Calculated properties

Task: estimate the PBEsol result for a (110) film of AuAg8 (about 12 Å thick ({100} on the underlying cubic axes), with In for the outermost Ag).
Answer: work function 3.93 eV

Task: estimate the vdW-DF2 result for a (110)-oriented tetragonal Ti$_5$Pd$_3$ surface in P4/mmm (4.1-Å-thick slab).
Answer: work function 3.57 eV

Q: What does r2SCAN give for the (010) surface of Ag5F6 in C2/m (14.6 Å film)?
A: The work function is 5.73 eV.

Q: What does BEEF-vdW give for a (100)-oriented orthorhombic Pd$_3$Te$_2$ surface in Cmcm (7.8-Å-thick slab)?
A: The work function is 4.91 eV.

Task: estimate the HSE06 result for the (110) surface of Sc2Zr2Ag in I4/mmm (6.7 Å film).
Answer: work function 3.21 eV

Q: What does r2SCAN+D3(BJ)-ATM give for a (11-20)-oriented rhombohedral Sc$_2$AsS surface in R-3m (9.3-Å-thick slab)?
A: The work function is 3.35 eV.

Task: estimate the PBEsol result for a (11-20) slab of BaPdAs (~9 Å thick).
Answer: work function 3.33 eV

Task: estimate the HSE06 result for a (110)-oriented tetragonal BaLa$_2$Zn$_3$ surface in P4/mmm (8.0-Å-thick slab).
Answer: work function 2.79 eV

Q: What does LDA give for a sheet of Ge2Si3C5 in Imm2 (2 layers) (remark: doubtful)?
A: The work function is 4.61 eV.

Q: What does LDA give for a (001)-oriented monoclinic In$_3$BiSe surface in P2$_1$/m (9.6-Å-thick slab)?
A: The work function is 4.25 eV.

Task: estimate the HSE06 result for a (100)-oriented orthorhombic Zr$_3$SiN surface in Cmcm (5.1-Å-thick slab).
Answer: work function 3.27 eV

Q: What does r2SCAN+rVV10 give for the (100) surface of LaZnNiGe2 in I-4m2 (4.1 Å film)?
A: The work function is 3.92 eV.

Task: estimate the r2SCAN result for the (10-10) surface of Hf2N in P-3m1 (13.9 Å film).
Answer: work function 3.67 eV

Q: What does HSE06 give for the (0001) surface of Mg3Ga in R-3m (9.9 Å film) (remark: doubtful: the k-mesh, or the interpolation on it, may be too coarse)?
A: The work function is 3.67 eV.

Task: estimate the PBEsol result for a (110)-oriented orthorhombic RuCo$_4$Ni$_3$ surface in Pmm2 (8.1-Å-thick slab).
Answer: work function 5.18 eV

Task: estimate the HSE06 result for the (010) surface of Ru3NiAl6 in Amm2 (8.6 Å film).
Answer: work function 4.66 eV

Q: What does HSEsol give for the (110) surface of Hf2Zr3C2N3 in I4/mmm (9.2 Å film)?
A: The work function is 2.57 eV.

Task: estimate the LDA result for a (110)-oriented tetragonal Hf$_2$TaNi surface in P4/mmm (13.2-Å-thick slab).
Answer: work function 3.70 eV

Task: estimate the r2SCAN+D3(BJ)-ATM result for a (11-20)-oriented rhombohedral Ag$_2$Cu$_5$ surface in R-3m (5.3-Å-thick slab).
Answer: work function 4.28 eV

Task: estimate the r2SCAN+SOC result for a (10-11)-oriented rhombohedral Au$_2$AgZn$_4$ surface in R-3m (3.7-Å-thick slab).
Answer: work function 3.92 eV

Q: What does PBEsol give for a (001)-oriented orthorhombic LaNiSnSi surface in Cmcm (6.5-Å-thick slab)?
A: The work function is 3.96 eV.

Q: What does PBEsol give for a (100) slab of La$_2$Pd$_2$Sn (around 12 Å in thickness, indices relative to the ordered structure's axes, outermost La exchanged for Lu)?
A: The work function is 3.47 eV.

Q: What does HSE06 give for a (100)-oriented monoclinic Ca$_3$Pd$_2$Au$_7$ surface in C2/m (4.5-Å-thick slab) (remark: doubtful)?
A: The work function is 3.88 eV.

Task: estimate the r2SCAN result for a (110) film of ZrTe (about 10 Å thick, with S for the outermost Te).
Answer: work function 3.54 eV